formula & symmetry & case & functional & remark & result \\
\hline
orthorhombic SnAuSb$_2$ & Cmmm & at 2 GPa & PET-OMat-S (machine-learned potential) & without LO-TO splitting & highest-frequency Γ mode without LO–TO splitting 139 cm^-1 \\
cubic AlIrOsZr & F$\bar{4}$3m & - & PET-OMAD-S+D3(BJ) (machine-learned potential) & - & lowest zone-center optical phonon frequency (negative if imaginary) 176.6 cm^-1; mean κ$_{lat}$ (T = 300 K) 23.00 W/(m K); average lattice thermal conductivity of the isotopically pure crystal at 300 K 23.86 W/(m K) \\